Calculated properties

TPSS predicts that Sr2AuSb (space group Amm2) has an energy relative to the Fm-3m phase of 55.52 meV/atom.
rigid-ion Morse (force field) gives Li2O (lithium oxide) (space group Pnma) an energy relative to the Fm-3m phase of 59.79 meV/atom.
WC predicts that Ba2AuSb (space group Amm2) (remark: doubtful: it includes the strain energy of another functional's geometry) has an energy relative to the Fm-3m phase of 57.15 meV/atom.
SevenNet-0 (machine-learned potential) predicts that PtNiAl2 (space group I-4m2) has an energy relative to the Fm-3m phase of 62.81 meV/atom.